First-principles data

The ligand transfer F* + SiBr(CH3)3 → Br* + SiF(CH3)3, which hands Br to a top Li atom (originally bonded to 5 F) on LiF (100) (surface unit cell of 1.18 nm²) was studied in rev-vdW-DF2//r2SCAN+rVV10 (remark: r2SCAN+rVV10 missed its lab check on barriers), where its activation barrier (from the adsorbed state) equals 1.30 eV, its transition-state energy (relative to the separated reactants) equals 1.06 eV and its reverse barrier (from the adsorbed products) equals 0.69 eV.
Within rev-vdW-DF2//r2SCAN+rVV10, the reaction Et* → CH2=CH2* + H* (ligand's decomposition on a metal; following C2H6 → Et* + H) on bare W(110) surface (surface cell area 1.13 nm²) is found to have an activation barrier of 0.26 eV and a reverse barrier of 0.66 eV.
Within r2SCAN+rVV10, the reaction AsHC(CH3)3* → AsH2* + CH2C(CH3)2(g) (β-hydride elimination; the group's β H atom goes to the As atom that bore the alkyl) at the two atoms of one dimer (Si-AsHC(CH3)3 and Si-H) on otherwise H-covered Si(001)-2×1 (2.36 nm² cell) (remark: not checked against measurements; a lower path may exist; a spin crossing wasn't calculated; a structure isn't fully relaxed; the saddle may be that of another motion) is found to have an activation barrier of 2.15 eV and a reverse barrier (from the adsorbed products) of 1.22 eV.
Within ωB97M-V//r2SCAN+rVV10, the reaction AsH3(g) + Cl* → AsH2* + HCl(g) (exchange with a surface group; the two bonds swap partners) at a surface Ge atom on Cl-covered Ge(001)-2×1 (2.56 nm² cell) (remark: not checked against measurements; a higher saddle may lie on the way; the saddle covers only a later part of the step) is found to have an activation barrier (from the adsorbed state) of 0.71 eV, a transition-state energy (relative to the separated reactants) of 0.55 eV and an overall barrier (largest rise from any state to a later one, desorption included) of 0.71 eV.